Calculated properties

* a 5-atom Pd cluster on bare β-Si3N4(0001), lowest form found, unreacted with the surface: GGA-PBEsol (remark: the same calculation in r2SCAN+rVV10 missed its lab check; the surface is metastable, as it has a lower form) energy per atom to break the cluster up completely into isolated adatoms on the surface -0.21 eV, detachment energy of one atom to an isolated adatom -0.32 eV, per-atom energy with the bulk metal as zero 0.13 eV, Eb = (E_slab + n E_atom − E_cluster/slab)/n 4.31 eV, energy required to break up into separate 3- and 2-atom clusters on the surface -0.66 eV